Q: What does HSE06 on r²SCAN geometries give for a Zn atom (bonded to 4 O at 1.90 to 2.10 Å) in low-density amorphous structure of InGaZnO4 at 5.24 grams per cubic centimetre (defect-free, melt-quenched sample 8) (remark: such values missed their lab check; a learned potential made the glass)?
A: The ⁶⁷Zn quadrupole coupling constant (C_Q) is -23.9 MHz.

Q: What does transition-state theory on rev-vdW-DF2//r²SCAN+rVV10 give for the reaction OH* + aniline → NHPh* + H2O on (101) face of α-cristobalite (SiO2) bearing 4.9 single silanol groups per square nanometer (surface cell area 1.63 nm², p = 10 Pa) (remark: this method missed its lab check on sticking probabilities)?
A: The log10 of the net turnover frequency in s⁻¹ at 150 °C, neglecting competing reactions is -11.9, the log10 of the net turnover frequency in s⁻¹ at 250 °C, neglecting competing reactions is -9.9, the log10 of the net turnover frequency in s⁻¹ at 350 °C, neglecting competing reactions is -8.6 and the log10 of the net turnover frequency in s⁻¹ at 450 °C, neglecting competing reactions is -7.6.

Q: What does DFT-PBEsol give for the C atom occupying a grain-boundary interstice in hcp Ru, asymmetric 22° boundary, (10 -9 -1 7)/(5 -11 6 7) (ML-potential energy ranking 96 of 101 (1 = lowest energy), solute loading 0.84 atoms per nm²) (remark: not checked against measurements)?
A: The segregation energy, E_seg = E(segregated) − E(most stable site in bulk Ru) is 0.55 eV.

Task: estimate the r²SCAN ΔSCF on r²SCAN+rVV10 geometries result for a C atom (bonded to O and Ru, and to 2 Mo of the surface) of intact adsorbed tricarbonyl(2,3-dimethylbutadiene)ruthenium on Mo(110) slab with a p(2×1) array of O adatoms in threefold-coordinated hollows (½ monolayer) (coverage 0.89 × 10¹⁴ cm⁻²) (remark: not checked against measurements; at best metastable, as a reacted form is lower).
Answer: shift in carbon 1s binding energy, after adding the work function of the surface without adsorbates, from that of carbon bonded to oxygen and ruthenium in Ru(dmbd)(CO)3 vapor -3.23 eV, initial-state part of the C 1s shift (relative to C bonded to O and Ru in gaseous Ru(dmbd)(CO)3, after adding the adsorbate-free surface's work function) 0.13 eV and final-state (screening) part of the C 1s shift (relative to C bonded to O and Ru in gaseous Ru(dmbd)(CO)3, after adding the adsorbate-free surface's work function) -3.36 eV

Q: What does DFT (r2SCAN) give for a N–Zr defect pair (N_i–Zr_Hf) in m-hafnia (charge +3, C1 symmetry, local vibrational mode: the 2nd highest of 2) (remark: its lab check passed, but had no case like this; the structure may be metastable in r2SCAN; may lie within the host's longitudinal optical band)?
A: The harmonic wavenumber is 854 cm-1, the harmonic vibrational frequency (96-site supercell, single k-point) is 856 cm-1, the ν̃_harm (¹⁴N → ¹⁵N at the defect's N) is 842 cm-1 and the harmonic LVM frequency with one ¹⁶O located 1.39 Å from the defect N replaced by ¹⁸O is 845 cm-1.

Q: What does rev-vdW-DF2//r²SCAN+rVV10 give for the etch step (*Si)2SiCl2 + Cl(g) → (*Si)SiCl3 + *Si• (Cl• breaking the Si-Si back bond; once the site has reacted with 1 Cl2) on Si(100)-(2×1), with one Cl on each dimer atom (1.18 nm² cell) (remark: r2SCAN+rVV10 missed its lab check on barriers; includes the strain of a crowded layer; semilocal DFT tends to lower or remove radicals' barriers; the path was followed in a higher electronic state; the saddle may be that of another motion)?
A: The intrinsic barrier from the adsorbed state is 0.12 eV and the reverse activation energy is 2.01 eV.

Task: estimate the rev-vdW-DF2 result for an adlayer of CH3C on Co/Si-terminated CoSi(100) (1.17 nm² cell).
Answer: work function for an areal density of 5.1 adsorbates per nm² 3.88 eV, Δq_Bader per adsorbate (mean, negative for electron gain) at 5.1 nm⁻² -1.52 e, work function for an areal density of 6.0 adsorbates per nm² 3.74 eV, Δq_Bader per adsorbate (mean, negative for electron gain) at 6.0 nm⁻² -1.21 e, work function for an areal density of 6.8 adsorbates per nm² 3.67 eV and Δq_Bader per adsorbate (mean, negative for electron gain) at 6.8 nm⁻² -1.20 e

Q: What does transition-state theory on rev-vdW-DF2//r²SCAN+rVV10 give for tetrakis(tert-butoxo)hafnium adsorbed on amorphous Si3N4 with 4.3 NH2 and 4.3 NH per nm² (2.33 nm² cell) (remark: not checked against measurements; one patch of a glass that a learned potential made; the slab has a lower form)?
A: The 150 °C rate constant for desorption as the intact molecule, as log10(k/s⁻¹) is 11.8.